Computed values

| Crystal | Case | Theory | Remark | Infrared intensity per cell for polarization perpendicular to the surface [km/mol] |
|---|---|---|---|---|
| Si(100)-(2×1), with one H on each dimer atom | band of the skeletal bend at CH bonded to two C and Ru (mixed with the antisymmetric Ru-C stretch of CH bonded to two C and Ru; 2 modes per cell) at the reacting site after the step Si-H* + RuCp2 → Si-Ru(C5H5)* + CpH, 1.2 nm² cell | r²SCAN+rVV10 | not checked against measurements; this method's intensities are noisy on Si and Ge, and weak ones by twofold or more; the product may have lower forms | 0.8 |